Computed values

With DFT-HSE06, we obtain for Co substituting for V in D022 VAl3 (I4/mmm) (1 in 9) a density of states within about 0.4 eV of the Fermi level of 0.154 states/eV per atom.